alpha-quartz silicon(IV) oxide, Mg_Si–V_O, charge -1, spin 1/2, about C1 symmetry, nucleus: O with 2 Si at 1.62 Å, 1.62 Å from the atom with the most spin; DD-PBE0 on HSE06 geometries; ¹⁷O hyperfine coupling (Axx + Ayy + Azz)/3 -81.5 MHz; ¹⁷O axial hyperfine parameter b with A∥ = a + 2b -6.60 MHz; CQ(¹⁷O) -5.70 MHz; atomic spin population (Voronoi partitioning) 0.048 electrons
m-hafnium(IV) oxide, point defect Ru_Hf, charge -3, spin 1/2, about C1 symmetry, nucleus: O with 3 Hf at 2.04 to 2.13 Å, 3.14 Å from the atom with the most spin; HSE06 (remark: this charge is never the stable one); ¹⁷O hyperfine coupling (Axx + Ayy + Azz)/3 -2.41 MHz; ¹⁷O axial hyperfine parameter b with A∥ = a + 2b -0.59 MHz; atomic spin population (Voronoi partitioning) 0.005 electrons; PAW-sphere p spin population of the atom 0.001 electrons